Calculated properties

crystal; case; method; remark; result
slab of Ge(111) whose top-layer atoms are each capped with one H; "etch step (*Ge)GeF3 + F2(g) → *GeF + GeF4(g) (F2 breaking the last Ge-Ge back bond; once the site has reacted with 2 HF), in-plane cell area of 1.25 nm²"; r2SCAN+rVV10; may include the relief of strain in an etched pit; new Ge-F bond length in the product 1.79 Å
(100)-oriented Si0.5Ge0.5 with a 2×1 surface whose dimer atoms each carry one H; "etch step (*Ge)(*Si)GeF2 + HF(g) + H2O(g) → (*Si)GeF3 + *GeH + H2O(g) (HF breaking the Ge-Ge back bond, with H2O as the proton's relay; once the site has reacted with 1 HF), reacting Ge with initial Ge–F 1.75, 1.77 Å, Ge–Si 2.39 Å and Ge–Ge 2.42 Å, 2.42 Å bond cleaved, 1.22 nm² supercell"; r2SCAN+rVV10; one random arrangement of the alloy; "new Ge-F bond length in the product 1.75 Å; new Ge-H bond length in the product 1.54 Å"